DFT results

H-terminated Si(100)-(2×1) (one H per dimer atom), band of the C-H stretch of CH bonded to two C and Hf (5 modes per cell) at the reacting site after the step Si-H* + HfCp(NMe2)3 → Si-Hf(C5H5)(NMe2)2* + HNMe2, 1.2 nm² cell | PBEsol (remark: not checked against measurements; the product may have lower forms; rough, from few k-points) | integrated IR absorption intensity per cell, summed over both in-plane polarisations: 14 km/mol